DFT results

O-deficient, Tm-doped monoclinic ZrO2 (P21/c), 6.25% of cation sites holding Tm and 1.56% of O sites empty for charge neutrality (fully relaxed, single Zr30Tm2O63 SQS) was studied in r2SCAN+rVV10 (remark: not checked against measurements), where its average high-frequency dielectric constant ε∞ equals 4.81.

Within r2SCAN+rVV10, AlN (wurtzite), Be content 8.33% and Sn content 8.33% of cation sites (zero stress, single Al40Be4Sn4N48 SQS, homogeneous polarization switching via the nonpolar h-BN-like phase) is found to have a mean anion displacement between the two polarization states, relative to the cations of 1.179 angstrom and an effective anion charge averaged over the switching path of -2.97 e.